low-density amorphous InGaZnO4 (5.53 g/cm³), O atom (neighbours Ga at 1.80 Å (which has 4 O), Zn at 1.91 Å (4 O), Zn at 2.01 Å (4 O), Zn at 2.33 Å (4 O); 2.69 Å from the defect) at interstitial H (charge -1; as H on metal; nearest metals Zn at 1.7 Å, Zn at 1.9 Å, Zn at 2.1 Å, Ga at 2.7 Å and Zn at 2.7 Å); LAK on r²SCAN geometries (remark: such values missed their lab check; a learned potential made the glass; usually not the lowest form at this charge; the sign means little, as η is near 1); C_Q (e²qQ/h) of ¹⁷O -3.52 MHz; asymmetry parameter of the nuclear quadrupole interaction 0.90